With transition-state theory on HSE06-D3(BJ)//r2SCAN+rVV10 (no better than guessing on published processes), we obtain for the initial uptake of methylsilane with no inhibitor on bare Si(100), with buckled dimers (p(2×2)) versus amorphous SiO2 with 4.1 OH per nm² (precursor at 10 Pa) (remark: r2SCAN+rVV10 missed its lab check on sticking probabilities; first steps on ideal surfaces, not a film's selectivity; one patch of a glass that a learned potential made; the limits are for a further step that takes 1 s or no time; the slab has a lower form; this approach missed its lab check on selectivity; uptake on bare Si may be too low) a lower bound for the base-10 logarithm of the ratio of uptake rates on clean, unterminated Si versus SiO2 at 600 °C of 7.3 and an upper bound on log₁₀[r_uptake(bare Si)/r_uptake(SiO2)] at T = 600 °C of 8.4.